A C atom (in a molecule with no bond to the surface; bonded to H and 2 C; one of 4 alike) of intact adsorbed benzotriazole on hydroxyl-covered (0001) face of alpha-Al₂O₃ bearing 15.3 bridged OH groups per square nanometre (0.73 nm⁻² coverage) was studied in PBEsol ΔSCF on r²SCAN+rVV10 geometries (remark: its lab check passed, but had no case like this), where its core-level C 1s binding energy (from the vacuum level of the adsorbate-free surface, calibrated to one measured line) equals 289.58 eV.
Within r²SCAN ΔSCF on r²SCAN+rVV10 geometries, a C atom (bonded to H, 2 C and Ru; one of 5 alike) of intact adsorbed RuCp2 on clean Co(0001) (1.19 nm⁻² coverage) (remark: its lab check passed, but had no case like this; partly dissociated, with a bond stretched by over 18%; at best metastable, as a reacted form is lower) is found to have a core-level C 1s binding energy (from the Fermi level, calibrated to one measured line) of 284.66 eV.
Within HSE06 ΔSCF on r²SCAN+rVV10 geometries, a C atom (in C6H14NSi; bonded to 3 H and C; one of 2 alike) of reacted SiH3(NiPr2) (split into C6H14NSi (on N and Si), H (on Si) and 2 × H (on N)) on bare (0001)-oriented β-Si₃N₄ surface (0.67 nm⁻² coverage) (remark: its lab check passed, but had no case like this; the surface is metastable, as it has a lower form; other products may be lower) is found to have a core-level C 1s binding energy (from the vacuum level of the adsorbate-free surface, calibrated to one measured line) of 290.03 eV.
A C atom (bonded to N and 2 C; one of 2 alike) of intact adsorbed benzotriazole on clean CoSi₂(111) surface with Si–Co–Si trilayer termination (0.91 nm⁻² coverage) was studied in PBEsol ΔSCF on r²SCAN+rVV10 geometries (remark: its lab check passed, but had no case like this), where its core-level C 1s binding energy (from the Fermi level, calibrated to one measured line) equals 286.12 eV.